{"formula": "Ag2HgI4", "sg": "P-42m", "xc": "r2SCAN+rVV10", "pressure coefficient of the band gap dE_g/dP [meV/GPa]": -40.6, "calculated ∂E_g/∂(ln V) [eV]": 0.79, "calculated dE_g^dir/d ln V [eV]": 0.79, "bulk modulus [GPa]": 19.4}